DFT results

When the reaction MoCl5 → MoCl4* + Cl* at a full inhibitor layer of ethanol (bound by EtOH + OH* → C2H5O* + H2O; 5.4 per nm²) on a-Al2O3 with a surface OH coverage of 7.2 per nm² (A = 1.11 nm² per cell) is calculated with HSE06-D3(BJ)//r2SCAN+rVV10 (remark: not checked against measurements; one patch of a glass that a learned potential made; the slab has a lower form; the top may be a constrained point on the way into the layer), the ΔE‡ relative to the separated reactants is 0.17 eV and the inhibitor-induced shift in transition-state energy (inhibited minus uninhibited surface, each at its best site) is 2.14 eV.

When the reaction O-H* + Hf(MeCp)2Me(OMe) → O-Hf(MeCp)Me(OMe)* + MeCpH (first ligand exchange) on hydroxylated monoclinic HfO2(-111), with 2.3 terminal OH and 2.3 bridging OH per nm² (1.31 nm² cell) is calculated with r2SCAN+rVV10 (remark: crowded by its periodic images), the q_B(reacting H, TS) is 0.40 e and the q_B(reacting Hf, TS) is 2.51 e.

When atomic F adsorbed on α-cristobalite SiO2(101) with 4.9 OCH3 per nm² (coverage 0.61 per nm², reacted: HF (with H from the surface, unbound)) is calculated with HSE06-D3//r2SCAN+rVV10 (remark: not checked against measurements; other products may be lower), the reactive chemisorption energy, gas-phase reference (negative = exothermic) is -2.04 eV.

We ran r²SCAN on monoclinic HfO2 (P21/c) alloyed with Y and Ta at 6.25% and 6.25% of the metal sites, respectively (epitaxial constraint: polar phase (001), biaxial strain 0%, orientation of lowest energy for this phase, 1 SQS, Hf28Y2Ta2O64) (remark: not checked against measurements) and found that its theoretical E_gap (counting any defect levels) is 4.2 eV.

We ran r²SCAN on N on O's site next to a vacancy of O in MgO in Fm-3m (charge +1) (remark: such values missed their lab check) and found that its O 1s binding-energy shift from the defect-free crystal in the initial-state approximation (average of 4 atoms 3.8 Å from the defect center) is 0.68 eV and its initial-state O 1s core-level shift ΔE_B with respect to the perfect crystal for the atom at 4.3 Å from the defect centre is 0.69 eV.

We ran transition-state theory with Eckart tunneling on PW6B95-D3(BJ)//ωB97X-D3(BJ) on the bimolecular gas-phase exchange NbI5 + AlH(CH3)2 → NbHI4 + Al(CH3)2I (remark: not checked against measurements; in ωB97M-V at 300 °C it's limited by collisions, so only an upper bound; overstated, as the saddle lies below the reactants) and found that its log10 k_HPL at 100 °C (k in cm³/molecule/s) is -9.5, its log10 k_HPL at 200 °C (k in cm³/molecule/s) is -9.5, its log10 k_HPL at 300 °C (k in cm³/molecule/s) is -9.4 and its log10 k_HPL at 400 °C (k in cm³/molecule/s) is -9.4.

We ran B2GP-PLYP-D3(BJ)//ωB97X-D3(BJ) on dissociative electron ionisation of an isolated CBrI2 molecule into CI2⁺, atomic bromine and 2 outgoing electrons (remark: not checked against measurements) and found that its thermochemical threshold at 0 K is 10.52 eV.

We ran PBEsol on HSE06 geometries on an interstitial Ti atom in 4H-SiC (4H polytype, charge state 0, S = 1, approximately Cs symmetry) (remark: the ground state is unsure) and found that its total spin-up minus spin-down population of the C atoms is 0.57 electrons, its total spin-up minus spin-down population of the Si atoms is 0.57 electrons and its total spin-up minus spin-down population of the Ti atoms is 0.86 electrons.

We ran r²SCAN on an O atom (bonded to 2 In, 1 Ga and 1 Zn; 3.92 Å from the defect) at interstitial H (charge +1; as a hydroxyl; nearest metals Zn at 2.3 Å, In at 2.6 Å, In at 2.6 Å, Zn at 2.6 Å and In at 3.0 Å) in a-In–Ga–Zn–O with cation ratio In:Ga:Zn = 4:2:3 (remark: not checked against measurements; a learned potential made the glass; the structure isn't a minimum in HSE06; includes a lasting rearrangement of the glass; without the cell's charged background, about 0.2 eV higher per unit of positive charge; with the core hole its sign may differ) and found that its O 1s BE shift (initial state only) vs. mean O BE of the defect-free film is 0.16 eV and its initial-state O 1s core-level shift (CLS) from the same atom's binding energy in the pristine structure is -0.07 eV.

When a surface Ru atom (bonded to H, 6 Al and 4 Ru, and to Al of the adsorbate; 0.1 Å above the adsorbate-free surface's top heavy atom; one of 2 alike) beside intact adsorbed AlH3(NMe3) on RuAl(110) (clean surface) (surface concentration Γ = 1.00 nm⁻²) is calculated with PBEsol ΔSCF on r2SCAN+rVV10 geometries (remark: its lab check passed, but had no case like this; partly dissociated, with a bond stretched by over 18%; its calibration, in a metal, may not carry over), the Ru 3d5/2 core-level binding energy relative to E_F (calibrated against one experimental peak) is 278.94 eV.

We ran PBEsol on rescaled r2SCAN geometries on a free-standing 0.44 nm thick (11-20) film of TaN in P-6m2 (3 atomic layers, 300 K, current along [0001]) (remark: not checked against measurements) and found that its conductance per unit width in the ballistic limit (Fermi energy shifted by -0.2 eV) is 6.28 G₀/nm, its conductance per unit width in the ballistic limit (Fermi energy shifted by -0.1 eV) is 6.20 G₀/nm, its conductance per unit width in the ballistic limit (Fermi energy shifted by +0.1 eV) is 6.18 G₀/nm and its conductance per unit width in the ballistic limit (Fermi energy shifted by +0.2 eV) is 6.15 G₀/nm.

We ran rev-vdW-DF2//r2SCAN+rVV10 on the etch reaction ZnCl2(s) + 2 NMe3(g) → ZnCl2(NMe3)2(g) of solid ZnCl2 in Pna21 (remark: only r2SCAN+rVV10 has a lab check's verdict) and found that its energy change of the overall reaction per etched atom is -0.59 eV.

When interstitial H at the coincidence interface of tetragonal MoSi2(110) with bcc Ta(110) (most stable interstitial site, one solute atom per 1.06 nm², matched at 3:7 surface cells, rotated by 24.7°, Ta strained by 1.4% and -3.1%) is calculated with r²SCAN (remark: not checked against measurements; an idealized interface, with no sites tried inside the Ta), the energy change on segregation from an interstitial site in bulk MoSi2 (negative if energetically favourable) is -1.68 eV.

When dissociation of adsorbed CH3OH into CH2OH* and H* on Si-terminated TaSi2(10-12) is calculated with rev-vdW-DF2, the length of the breaking C-H bond in the transition state is 1.68 Å, the magnitude of the TS imaginary frequency with the slab atoms held fixed is 688 cm-1, the net atomic Bader charges summed over the adsorbate in the transition state is -0.48 e and the E_ZPE(TS) − E_ZPE(IS) is -0.17 eV.

When a neutral Ru atom interacting with a neutral Ba atom in vacuum (lowest-lying state found, measured from the free-atom dissociation limit) is calculated with scalar-relativistic PBE0 (remark: not checked against measurements), the interaction potential at an internuclear distance of 0.8 Å is 665.6 eV, the interaction potential at an internuclear distance of 0.9 Å is 421.4 eV, the interaction potential at an internuclear distance of 1 Å is 264.9 eV, the interaction potential at an internuclear distance of 1.1 Å is 165.1 eV, the interaction potential at an internuclear distance of 1.2 Å is 102.1 eV and the interaction potential at an internuclear distance of 1.3 Å is 62.63 eV.

We ran PBEsol on Mn_Ni substitution at the Σ3 (112)[1-10] STGB in CsCl-type NiAl (with 1.24 solute atoms per square nanometre) (remark: not checked against measurements) and found that its segregation energy at the most favorable site relative to the corresponding bulk NiAl site, negative if segregating is -0.23 eV.

When the reaction Mo(cht)(CO)2* + H2 → MoH(CO)2(cht·H)* on Mo(cht)(CO)2* on a-Si3N4 (4.3 NH2 and 4.3 NH per nm²), formed via Mo(cht)(CO)3 → Mo(cht)(CO)2* + CO (A = 1.16 nm², P = 10 Pa) is calculated with transition-state theory on HSE06-D3(BJ)//r2SCAN+rVV10 (remark: not checked against measurements; a lower path may exist; its edge-sharing tetrahedra may be unusually reactive; one patch of a glass that a learned potential made; the product can fall back, so it assumes a further step that takes 1 s; the slab has a lower form), the log10(net TOF / s⁻¹) at 150 °C, without competing reactions is -14.5, the log10(net TOF / s⁻¹) at 250 °C, without competing reactions is -13.8, the log10(net TOF / s⁻¹) at 350 °C, without competing reactions is -13.4 and the log10(net TOF / s⁻¹) at 450 °C, without competing reactions is -13.0.

We ran r2SCAN+rVV10 on a C atom (bonded to 3 H and Al; one of 3 alike) of gaseous trimethylaluminium (AlMe3) (isolated, in vacuum) and found that its smallest bond length d(C–H) is 1.09 Å, its maximum bond distance r_max(C–H) is 1.10 Å and its bond length d(C-Al) is 1.95 Å.

We ran r²SCAN on an O atom (bonded to 2 Ga and 1 Zn; 3.26 Å from the defect) at an O vacancy holding one H (charge +1; as H on metal; the missing O was bonded to 2 Ga and 1 Zn; nearest metals Ga at 1.9 Å, Zn at 1.9 Å, Ga at 2.4 Å, Ga at 3.7 Å and Zn at 3.9 Å) in a-In–Ga–Zn–O with cation ratio In:Ga:Zn = 1:3:2 (remark: such values missed their lab check; a learned potential made the glass) and found that its ¹⁷O C_Q is 5.34 MHz and its EFG asymmetry parameter η is 0.69.

We ran PBEsol on wurtzite AlN:B with 8.33% cation substitution and B columns running along the c axis (unstrained Al44B4N48 supercell) and found that its low-frequency dielectric constant for E ⊥ c, clamped cell is 8.56 and its κ_33 (static, fixed strain) is 10.05.

We ran scalar-relativistic LDA on a neutral Ca atom interacting with a neutral Rb atom in vacuum (lowest-lying state found, measured from the free-atom dissociation limit) (remark: not checked against measurements) and found that its interaction potential at an internuclear distance of 0.25 Å is 8022.7 eV, its interaction potential at an internuclear distance of 0.3 Å is 5251.6 eV, its interaction potential at an internuclear distance of 0.35 Å is 3649.4 eV, its interaction potential at an internuclear distance of 0.4 Å is 2584.3 eV, its interaction potential at an internuclear distance of 0.45 Å is 1824.5 eV and its interaction potential at an internuclear distance of 0.5 Å is 1326.9 eV.

We ran PBEsol + Kubo-Greenwood on random vacancies on the Al sublattice of tetragonal CaAl4 in I4/mmm, #139 (concentration 8% on the aluminum sublattice, 6.0 per 100 sites overall, frozen ions, orientationally averaged) (remark: not checked against measurements; the lattice partly rebuilt itself on relaxing; a cell changed shape, which a film might not allow) and found that its residual electrical resistivity is 60.3 uOhm cm and its residual resistivity per unit defect concentration is 10 μΩ cm per % of sites.

When an O atom (bonded to 4 In at 2.12 to 2.32 Å) in amorphous In2O3 (pristine structure from quench run 2) is calculated with r2SCAN with semicore states (remark: such values missed their lab check; a learned potential made the glass), the ¹⁷O C_Q is -1.49 MHz.

We ran RPBE//PBE0-D3(BJ) on the gas-phase reaction Al(C2H5)F2 → AlHF2 + C2H4 (remark: the same calculation in ωB97M-V missed its lab check on main-group barriers) and found that its Eyring activation enthalpy at 298 K (single step) is 151.0 kJ mol⁻¹.

We ran rev-vdW-DF2//r2SCAN+rVV10 on MoCl5 adsorbed on Cu2O(100) with 5.6 bridging OH per nm² (a model of copper's native oxide) (1.43 nm² cell) (remark: not checked against measurements; an electron probably moves on adsorption; includes a rearrangement of the surface) and found that its molecular adsorption energy, E(surface + molecule) − E(surface) − E(molecule) is -1.85 eV.

When an O atom (bonded to 1 Ga and 2 Zn; 2.77 Å from the defect) at an O vacancy holding one H (charge +1; as H on metal; the missing O was bonded to 2 In and 2 Zn; nearest metals Zn at 1.9 Å, In at 2.1 Å, In at 2.9 Å, Zn at 3.1 Å and Ga at 3.1 Å) in a-In–Ga–Zn–O with cation ratio In:Ga:Zn = 3:1:2 is calculated with r²SCAN (remark: such values missed their lab check; a learned potential made the glass), the ¹⁷O C_Q is -4.52 MHz and the EFG asymmetry parameter η is 0.71.

When a Ga atom (bonded to 4 O; 3.72 Å from the defect) at interstitial H (charge -1; as H on metal; nearest metals In at 1.8 Å, Zn at 2.1 Å, In at 2.8 Å, Ga at 3.1 Å and Zn at 3.3 Å) in amorphous InGaZnO4 (cooled at 270 K/ps) is calculated with r²SCAN (remark: not checked against measurements; a learned potential made the glass; usually not the lowest form at this charge; includes a lasting rearrangement of the glass; without the cell's charged background, about 0.2 eV higher per unit of positive charge; with the core hole its sign may differ), the Ga 1s BE shift (initial state only) vs. mean Ga BE of the defect-free film is 0.22 eV and the initial-state Ga 1s core-level shift (CLS) from the same atom's binding energy in the pristine structure is 0.21 eV.

When Ta on an interstitial site at the Shockley partial with a 30° angle between Burgers vector and dislocation line in cubic Si in Fd-3m, #227 (Burgers vector 1/6⟨112⟩, line along ⟨110⟩, glide plane (111), core structure: glide set, with its core atoms paired along the line, one defect per 15.4 Å of line) is calculated with HSE06 on r2SCAN geometries (remark: not checked against measurements), the ε(0/-1) − E_VBM in the bulk is 0.98 eV.

We ran LDA on wurtzite AlN with Lu on 33.3% of the cation sites ((0001) film at +1% biaxial strain, one quasi-random Al32Lu16N48 cell) (remark: not checked against measurements) and found that its v_L along c at constant D is 6.42 km/s.

When the reaction Ru(tmm)(CO)3 → Ru(tmm)(CO)2* + CO* (Ru(tmm)(CO)3 = tricarbonyl(trimethylenemethane)ruthenium) at a full inhibitor layer of butanal (bound by butanal → C4H7O* + ½ H2; 4.0 per nm²) on clean (110) facet of W (A = 1.48 nm² per cell) is calculated with r2SCAN+rVV10 (remark: the inhibitors move aside, over an unknown barrier), the QTAIM charge of the reacting W atom at the transition state is 0.53 e, the QTAIM charge of the reacting Ru atom at the transition state is 0.86 e and the QTAIM charge of the reacting C atom at the transition state is 0.18 e.

We ran LC-ωPBE-D3(BJ)/SMD//B3LYP-D4 on the aqueous reaction H2O + H8OSi4 (SMILES O[SiH]1[SiH2][SiH2][SiH2]1) → SiH(OH)2(SiH2SiH2SiH3) (1 mol dm⁻³ in pure water, undissociated forms, no explicit solvent) (remark: checked against only a few measurements) and found that its Gibbs free energy of reaction at 25 °C is -122.1 kJ mol⁻¹.

When the elementary step cyclo[CH2CHCHCHCHCHCHCH]* → cyclo[CCHCH2CHCHCHCHCH]* + H* on the Cu(111) surface is calculated with r2SCAN+rVV10//rev-vdW-DF2 (remark: the same calculation in rev-vdW-DF2 missed its lab check), the activation energy from the adsorbed reactant is 1.49 eV.